Computed values

With r2SCAN, we obtain for interstitial F complexed with an Al-on-Ga substitution in wurtzite GaN (in its lowest form at each charge) (remark: not checked against measurements) a lowest principal value of the elastic dipole tensor for q = -1, EF = E_VBM (positive = expansive) of 5.3 eV, a second-largest principal value of the elastic dipole tensor Pij at q = -1 with the Fermi level at the valence band edge (positive sign for expansion) of 7.1 eV and a most positive principal value of the elastic dipole tensor for charge state -1, Fermi level pinned at the VBM (positive for an expansive defect) of 10.3 eV. Calculations on a Sc-on-Hf substitution in o-HfO2 (Pca21) (in its lowest form at each charge) with HSE06 (remark: not checked against measurements) yield a lowest principal value of the elastic dipole tensor for q = -1, EF = E_VBM (positive = expansive) of -1.0 eV, a second-largest principal value of the elastic dipole tensor Pij at q = -1 with the Fermi level at the valence band edge (positive sign for expansion) of 2.2 eV and a most positive principal value of the elastic dipole tensor for charge state -1, Fermi level pinned at the VBM (positive for an expansive defect) of 2.8 eV.